DFT results

With SevenNet-l3i5 (machine-learned potential), we obtain for SmSc2O4Cl (P4/mmm) a lowest Γ-point phonon frequency excluding acoustic modes (imaginary reported as negative) of -104.9 cm⁻¹.